Simulation summary

* trigonal Se3 Ta1 Te1 W1 (space group P3m1, trigonal): LDA (VWN) average DOS within approximately ±0.2 eV of the Fermi level 0.644 states/eV per atom
* TaHfS2Se2 (space group P3m1): PBE+D3(BJ) average DOS within approximately ±0.2 eV of the Fermi level 0.444 states/eV per atom
* monoclinic Se4 V3 (space group C2/m, monoclinic): r²SCAN average DOS within approximately ±0.2 eV of the Fermi level 0.351 states/eV per atom, spin polarization near E<sub>F</sub> 38.32 %, largest atomic spin magnetic moment 1.986 Bohr magnetons
* cubic Bi1 Fe1 O6 Pb2 (space group Fm-3m, cubic), at 4 GPa: r2SCAN+rVV10 average DOS within approximately ±0.2 eV of the Fermi level 0.084 states/eV per atom, spin polarization near E<sub>F</sub> 30.48 %, largest atomic spin magnetic moment 3.982 Bohr magnetons
* B2 MgAu: PBE average DOS within approximately ±0.2 eV of the Fermi level 0.289 states/eV per atom, average electron speed at the Fermi level 13.37 10⁵ m/s
* hexagonal Co3 Si2 Sn1 Ti3 (space group P-62m, hexagonal): optB86b-vdW average DOS within approximately ±0.2 eV of the Fermi level 0.765 states/eV per atom
* tetragonal C1 N1 Zr2 (space group P4/mmm, tetragonal), -3% uniaxial strain along [001]: LDA average DOS within approximately ±0.2 eV of the Fermi level 0.243 states/eV per atom, average electron speed at the Fermi level 8.116 10⁵ m/s, E<sub>strain</sub> 20.02 meV per atom, uniaxial stress (tension positive) -18.62 GPa
* MnP-type NiSi (space group Pnma, orthorhombic), +2.4% biaxial strain in the (001) plane: PBEsol average DOS within approximately ±0.2 eV of the Fermi level 0.235 states/eV per atom, E<sub>strain</sub> 11.88 meV per atom, average of the two in-plane principal stresses (tension taken as positive) 6.634 GPa